| compound | symmetry | theory | bare plasma frequency ωpl [eV] | r.m.s. Fermi speed [×10⁵ m/s] | ρ0 × λ [×10⁻¹⁶ Ω m²] | lowest free-carrier plasma energy [eV] | ħω_p (max) [eV] | ρλ product along the best axis [×10⁻¹⁶ Ω m²] |
|---|---|---|---|---|---|---|---|---|
| hafnium titanium niobium nitride (HfTi2NbN4) | P2/m | DFT (r2SCAN) | 6.98 | 6.86 | 7.22 | 6.19 | 7.52 | 6.38 |